Simulation summary

When NbLiK$_{2}$O$_{4}$ (I$\bar{4}$) is calculated with DFT (PBEsol), the CBM effective mass is 0.68 m₀.
When FrCsAgAlCl6 (F-43m) is calculated with r2SCAN meta-GGA, the CBM effective mass is 0.34 m₀.
When Sn$_{2}$GeSe$_{2}$S (Cm) is calculated with r2SCAN meta-GGA (remark: doubtful: it relaxed to a cell whose proportions differ from the given one's by over 8%), the CBM effective mass is 0.22 m₀.
When PtPdSr$_{2}$H$_{8}$ (C2/m) is calculated with DFT (PBEsol), the CBM effective mass is 0.29 m₀.